(510)-oriented monoclinic SbF5 surface (space group C2/c), terminated by F (out of 5 F), with 2 F (out of 5 F), 3 F (out of 5 F), 2 Sb, 4 F (out of 5 F) and 5 F beneath by r²SCAN+rVV10 -> isotropic surface stress f (tensile positive) -0.1 N/m
tetragonal SrTiN2 (space group P4/nmm), Ti(i) center by hybrid DFT (HSE06) (remark: further charges may be stable) -> (+4/+3) charge transition level above the VBM 1.85 eV, (+4/+3) charge transition level below the CBM 0.11 eV, (+3/+2) charge transition level above the VBM 1.89 eV, (+3/+2) charge transition level below the CBM 0.06 eV, (+2/+1) charge transition level above the VBM 1.93 eV, (+2/+1) charge transition level below the CBM 0.03 eV
RhSb3S8 (space group R-3m) by r²SCAN+rVV10 -> E_exfol 19.8 meV/Å^2, energy of exfoliation 75 meV per atom, single-layer electronic density of states at the Fermi energy 0.45 per eV per atom, work function of the layer 5.24 eV, layer height h from lowest to highest nucleus 3.12 angstrom
(001)-oriented monoclinic Tl2HfSe3 surface (space group P2_1/m), terminated by a half-occupied layer of Tl, with Se beneath by r²SCAN+rVV10 -> outward shift δz of outer Tl atoms with respect to mid-slab -0.18 angstrom
hexagonal Y3CuGeS7 (space group P6_3), v(Cu) center by DD-RSH-CAM -> (+1/-1) charge transition level above the VBM 0.66 eV, (+1/-1) charge transition level below the CBM 2.60 eV
AsS2 (space group P-1), (010) surface, ending in S over S and As, from the bulk band edges by hybrid DFT (HSE06) -> ionisation energy 6.09 eV
MgTa2Ir3Sb3 (space group Cc), O on Sb's site, site 4a at 0.27 0.42 0.75, in the growth that favours it most by r²SCAN with HSE06 band edges (remark: further charges may be stable) -> formation energy at the VBM for charge state 0 6.67 eV, formation energy at the VBM for charge state -1 6.86 eV, formation energy at the VBM for charge state -2 7.80 eV, formation energy at the VBM for charge state -3 8.28 eV
(110)-oriented orthorhombic Tm2NiSn6 surface (space group Cmmm), Sn-terminated, with Tm beneath by DFT (r2SCAN) -> isotropic surface stress f (tensile positive) 1.4 N/m
(100)-oriented monoclinic K2(OH)Br surface (space group P2_1/m), H-terminated, with Br beneath by DFT (r2SCAN) -> E_surf 0.16 J m⁻²
monoclinic BaGa2As2 (space group P2_1/c), Ge(As) center, site 4e at 0.24 0.68 0.05 by r²SCAN+rVV10 with HSE06 band edges -> unpaired electron count at charge 0 1, unpaired electron count at charge -1 0.00
(001)-oriented orthorhombic YCuS2 surface (space group P2_12_12_1), S-terminated, with YCu beneath, from the bulk band edges by hybrid DFT (HSE06) -> ionisation energy 6.29 eV
tetragonal ZnAl2GeN4 (space group I-42m), Li(Zn) center by r²SCAN with HSE06 band edges (remark: further charges may be stable) -> ZPL (e⁻ capture at q = 0) 3.28 eV, Franck-Condon shift d_FC for capture of an electron by a center of charge 0 0.76 eV, avg. phonon energy (e⁻ capture at q = 0) 67 meV, Huang–Rhys factor S (lower bound, electron capture, q = 0) 11.3, classical NMP barrier (e⁻ capture, initial charge state 0) 2.11 eV, luminescence band maximum for radiative capture of an electron by the defect with charge 0 2.53 eV
Na3Ag3W2O6F6 (space group R-3), interstitial H, in equilibrium with the phases into which the crystal would decompose by r²SCAN with HSE06 band edges -> formation energy at the VBM for charge state +1 -0.56 eV, formation energy at the VBM for charge state 0 2.24 eV, formation energy at the VBM for charge state -1 4.59 eV
monoclinic Cu2HfSe3 (space group C2/m), v(Se) center, site 4i at 0.42 0 0.65, in the growth that favours it most by r²SCAN with HSE06 band edges -> formation energy with the Fermi level at midgap 2.58 eV
Zr3CN2 (space group P-3m1), (0001) surface, ending in half a plane of Zr over N by DFT (r2SCAN) -> E_vac − E_F 3.80 eV
monoclinic BiCdS2Br (space group C2/m), Cd(Bi) center by r²SCAN with HSE06 band edges -> (+1/0) charge transition level above the VBM 0.48 eV, donor ionization energy (+1/0) 2.10 eV, acceptor ionization energy (0/-1) 0.51 eV, (0/-1) charge transition level below the CBM 2.07 eV
triclinic Sc11Nb3O24 (space group P1), W(Nb) center, site 1a at 0.61 0.08 0.78 by r²SCAN with HSE06 band edges (remark: further charges may be stable) -> emission linewidth at 300 K for hole capture by the 0 charge state 0.63 eV
monoclinic Cu2CdGeTe3S (space group Cm), v(Te) center, site 2a at 0.63 0 0.19, in the growth that favours it most by r²SCAN+rVV10 with HSE06 band edges (remark: further charges may be stable) -> formation energy with the Fermi level at midgap 1.70 eV
AlN, Sc(Al)–Y(Al) pair by hybrid DFT (HSE06) -> binding energy (Fermi energy at the valence band edge, positive means attraction) -0.03 eV, binding energy (Fermi energy at mid-gap, positive means attraction) -0.02 eV, binding energy (Fermi energy at the conduction band edge, positive means attraction) 0.20 eV, binding energy (neutral defects, positive means attraction) -0.02 eV
(010)-oriented monoclinic RbHgSbSe3 surface (space group P2_1/c), terminated by a half-occupied layer of Hg, with RbSe beneath, from the bulk band edges by r²SCAN+rVV10 -> electron affinity (EA) 2.82 eV
orthorhombic CsOH·2H2O (space group Pca2_1), K(Cs) center, site 4a at 0.15 0.4 0.39 by r²SCAN with HSE06 band edges -> ZPL (e⁻ capture at q = +1) 4.61 eV, Franck-Condon shift d_FC for capture of an electron by a center of charge +1 2.29 eV, avg. phonon energy (e⁻ capture at q = +1) 148 meV, classical NMP barrier (e⁻ capture, initial charge state +1) 0.59 eV, luminescence band maximum for radiative capture of an electron by the defect with charge +1 2.33 eV, emission linewidth at 300 K for electron capture by the +1 charge state 1.37 eV
CsCdP3O9 (space group Pnma), Li on Cd's site by r²SCAN with HSE06 band edges (remark: further charges may be stable) -> unpaired electron count at charge 0 1, unpaired electron count at charge -1 0.00
(112)-oriented tetragonal LiGdCl4 surface (space group I4_1/a), terminated by a half-occupied layer of Cl, with Cl, a half-occupied layer of Cl and Cl beneath by DFT (r2SCAN) -> E_surf 0.26 J m⁻²
NH4In(HPO3)2 (space group P63mc), (10-10) surface, ending in half a plane of H2P2 over O by r²SCAN+rVV10 -> outward shift δz of outer H atoms with respect to mid-slab -0.66 angstrom, outward shift δz of outer P atoms with respect to mid-slab 0.22 angstrom